[RPBE on rescaled rev-vdW-DF2 geometries] Ti in place of one Ir atom 1.8 Å below the Ir(100) surface (remark: the same calculation in rev-vdW-DF2 missed its lab check on pure metals; the real surface reconstructs, unlike this one): substitution energy (Ti taken from solid Ti, Ir returned to solid Ir) = -2.77 eV, segregation energy (from the like site 3.8 Å deep, negative if this site is favored) = -0.45 eV